Computed values

Within r2SCAN meta-GGA, AuAgY2Sr2Se2Te4 [No. 38] is found to have an a-axis lattice constant of 10.88 Å, a b of 4.374 Å, a c-axis lattice parameter of 14.59 Å, a ρ of 6.346 g cm⁻³ and a ⟨dNN⟩ of 2.828 Å.
CuNa5Sb2 [No. 166] was studied in r2SCAN meta-GGA, where its ρ equals 3.307 g cm⁻³, its ⟨dNN⟩ equals 2.920 Å, its a-axis lattice constant equals 5.282 Å, its c-axis lattice parameter equals 26.31 Å and its d_avg (Na site to first-shell neighbours) equals 3.427 Å.
Within GGA-PBEsol, ordered Ta0.5Nb0.5Mo [No. 12] is found to have a frequency of the lowest Γ-point optical mode (negative values denote imaginary frequencies) of 150.7 cm^-1, a λ of 0.304 and an electron mean free path λ (300 K) of 14.02 nm.
MnTeF [P3m1] was studied in r2SCAN+rVV10 (remark: not the ground state), where its ρ equals 5.563 g cm⁻³, its ⟨dNN⟩ equals 2.384 Å, its a-axis lattice constant equals 3.475 Å, its c-axis lattice parameter equals 5.752 Å and its average nearest-neighbor distance at the 3-coordinate Te site equals 2.815 Å.